DFT results

[r2SCAN+rVV10] amorphous form of ZrF4, ligand transfer F* + AlCl(CH3)2 → Cl* + AlF(CH3)2, which hands Cl to a top Zr atom (originally bonded to 6 F), periodic surface cell, 1.39 nm² in area (remark: one site of one small amorphous model): bond length of the newly formed Cl–Zr bond in the product state = 2.32 Å